We ran HSE06 on Ca2ZnGa in Fm-3m (keeping the Ca2AuGa lattice) and found that its lowest optical phonon at the zone centre (negative if imaginary) is 73.85 cm⁻¹.

When ordered Al0.875In0.125 in Fm-3m is calculated with PBEsol, the lowest optical phonon at the zone centre (negative if imaginary) is 67.51 cm⁻¹.

We ran PBEsol on ZrMo2N in P4/nmm (keeping the ZrNb2N lattice) and found that its lowest optical phonon at the zone centre (negative if imaginary) is 82.32 cm⁻¹.

We ran PET-MAD-S 1.6 (machine-learned potential) on Y2ScAlN4 in Pmmm and found that its lowest optical phonon at the zone centre (negative if imaginary) is -311.2 cm⁻¹.